Compound & Space group & Theory & Result \\
\hline
ZrSnS$_{3}$Te & P3m1 & r²SCAN+rVV10 & N(E) within ~0.2 eV of E$_{F}$ 0.135 states/eV per atom \\
TiAuIn & F$\bar{4}$3m & GW (G₀W₀@r²SCAN) & calculated band gap 0.5 eV \\
HfZr$_{2}$Se$_{3}$Te$_{3}$ & P31m & r²SCAN+D3(BJ) & N(E) within ~0.4 eV of E$_{F}$ 0.182 states/eV per atom; ω$_{max}$(Γ) of the simulation cell 230.3 cm^-1; mixing energy relative to ZrSeTe and HfSeTe in the P3m1 structure -0.036 meV per atom \\
HfNi6Sb & P4/mmm & r2SCAN meta-GGA & E$_{form}$ -0.3 eV atom⁻¹ \\
Sc$_{3}$GaAl$_{3}$Ge$_{2}$ & P$\bar{6}$2m & DFT (PBEsol) & bulk modulus K 93 GPa \\
KI$_{2}$ & P$\bar{1}$ & r2SCAN meta-GGA & ω$_{max}$(Γ) of the simulation cell 164.4 cm^-1 \\
MnFe & P$\bar{6}$m2 & r2SCAN meta-GGA & volume per atom 10 Å³/atom \\
Lu2Hf2O7 & C2/m & r²SCAN+D3(BJ)-ATM & average electron effective mass 0.46 m₀ \\